{"compound": "Cs2TeBr4I2", "space_group": "I4/mmm", "method": "r2SCAN meta-GGA", "mass density [g/cc]": 4.356, "mean nearest-neighbour distance [Å]": 3.062, "lattice constant a [Å]": 8.105, "unit-cell parameter c [Å]": 11.22, "⟨dNN⟩ (Cs site, 8-fold coordination) [Å]": 4.013}